First-principles data

diamond (carbon), Zn_{C}, charge -1, spin 1/2, about C3v symmetry, nucleus: C with 4 C at 1.49 to 1.56 Å, 1.49 Å from the atom with the most spin, mean of 3 alike
functional: r²SCAN on HSE06 geometries
remark: in a test radical the isotropic part was over 25% off the all-electron value
A_iso(¹³C): -15.2 MHz
b(¹³C) (where A∥ = a + 2b): 1.56 MHz

β-carborundum, Pt_{Si}, 3C polytype, charge -1, spin 3/2, about Td symmetry, nucleus: C with 4 Si at 1.88 to 1.89 Å, 5.66 Å from the atom with the most spin, mean of 4 alike
functional: DFT-HSE06
A_iso(¹³C): 1.14 MHz
b(¹³C) (where A∥ = a + 2b): 0.07 MHz
net spin within the atom's Voronoi cell: 0.001 electrons